{"formula": "NW", "sg": "P6₃mc", "case": "(10-10) surface plane, t_film = 10.0 Å", "xc": "DFT-PBEsol", "mean distance to the closest neighbouring atom [angstrom]": 1.986, "slab thickness between the outermost nuclei [angstrom]": 8.696, "shortest interatomic contact [angstrom]": 1.952}
{"formula": "InO₄ScZn", "sg": "R3m", "case": "neutral In monovacancy, simulation box of 28 atoms", "xc": "DFT-PBEsol", "net μ_spin per cell [μ_B]": 3, "largest on-site spin moment [μ_B]": 0.449}